Simulation summary

According to PET-OMat-S (machine-learned potential), neutral antisite boron on the zinc sublattice in Zn2Mg6BN in P4/mmm (40-atom cell, from the pure elements) has a defect formation energy of 2.13 eV.

According to HSE06@PBE, a (10-10) film of ZnTe (about 11 Å thick, with O for the outermost Te) has a VBM depth below vacuum of 5.67 eV.